Simulation summary

According to PET-OMAD-S (machine-learned potential), C3HfTaV (P-3m1) (P-3m1 atomic arrangement with 17% mixed pairs) has a heat of formation of -0.72 eV/atom.
At the PBEsol level, As2BaCuRu (I-4m2) shows a heat of formation of -0.52 eV/atom.
At the rev-vdW-DF2 level, S3TaTeW (P3m1) shows a heat of formation of -0.83 eV/atom.
According to LDA, Ca2GeO6Zr (Amm2) (remark: doubtful: it includes the strain energy of another functional's geometry) has a heat of formation of -3.08 eV/atom.
According to PET-MAD-S 1.6 (machine-learned potential), Nb4CN3 (Pmn21) has a heat of formation of -1.17 eV/atom.
At the rSCAN level, Hf2S3Se (P3m1) (remark: doubtful: it includes the strain energy of another functional's geometry) shows a heat of formation of -1.76 eV/atom.
At the PBEsol level, HfNb3O8 (C2/m) shows a heat of formation of -2.79 eV/atom.
According to PBE+D3, rutile GeO2 (P42/mnm) has a heat of formation of -1.69 eV/atom. As measured, it has a formation enthalpy of -580.2 kJ/mol (crII, 298.15 K).
At the PBEsol level, B4CoFe2Ni (Pm) shows a heat of formation of -0.44 eV/atom.
According to PET-OMat-S (machine-learned potential), tetragonal FeTe (P4/nmm) (remark: doubtful: it includes the strain energy of another functional's geometry) has a heat of formation of -0.06 eV/atom.
At the PBEsol level, Ni2PtSi4Ti (Pm) (remark: doubtful: it includes the strain energy of another functional's geometry) shows a heat of formation of -0.49 eV/atom.
According to PBEsol, Zr3TiS8 (Pmm2) has a heat of formation of -1.40 eV/atom.
At the RPBE+D3 level, beta-Sn3N4 (P63/m) (remark: doubtful: it includes the strain energy of another functional's geometry) shows a heat of formation of 0.39 eV/atom.
According to PBEsol, CuIr (P-6m2) has a heat of formation of 0.14 eV/atom.
At the PBEsol level, Ge7Si (P3m1) shows a heat of formation of 0.02 eV/atom.
At the r2SCAN level, CO4Sn (C2/m) shows a heat of formation of -1.13 eV/atom.
According to PBEsol, CdPbTe2 (P3m1) has a heat of formation of -0.22 eV/atom.
At the PBEsol level, Sn2GeC (P-4m2) shows a heat of formation of 0.63 eV/atom.
According to PBEsol, Ag3Au2Cu3 (P4mm) has a heat of formation of -0.02 eV/atom.
At the PET-OMat-S (machine-learned potential) level, Hf3N5Nb2 (R-3m) shows a heat of formation of -1.46 eV/atom.
According to PET-OMat-S (machine-learned potential), GaIn5N6 (P3m1) has a heat of formation of -0.02 eV/atom.
According to PBEsol, Al3As2P (P3m1) has a heat of formation of -0.48 eV/atom.
At the PET-OMat-S (machine-learned potential) level, Ta2CoNiSi2 (R3m) shows a heat of formation of -0.50 eV/atom.
According to PBE, Al3As2Sb (P3m1) has a heat of formation of -0.35 eV/atom.